{"formula": "rhombohedral indium chromium vanadium telluride (InCr₃VTe₈)", "sg": "No. 160", "case": "neutral Cr antisite on the Te site (Cr_Te) (next to 2 Cr and 1 V), 26-atom supercell", "xc": "DFT-r2SCAN", "density of states within about 0.4 eV of the Fermi level [states/eV per atom]": 0.280, "spin polarisation near the Fermi level [%]": 92.45, "net spin moment of the cell [μB]": 27.96, "largest spin moment on one atom [μB]": 4.053}
{"formula": "rhombohedral InAl₄P₄As", "sg": "No. 160", "case": "(112̄0) slab, 5.9 Å slab", "xc": "LAK", "ionization energy [eV]": 5.7}